First-principles data

compound	case	theory	remark	mean bond length of Ti [Å]	mean bond length of Hf [Å]	mean bond length of O [Å]
tetragonal (P42/nmc) HfO2 with Ti on 12.5% of the cation sites	clamped to the polar phase's (111) plane at -2% biaxial strain, in its own lowest orientation, one quasi-random Hf28Ti4O64 cell	r2SCAN+rVV10	the tetragonal cell is distorted, and is tetragonal only on average	1.914	2.121	2.093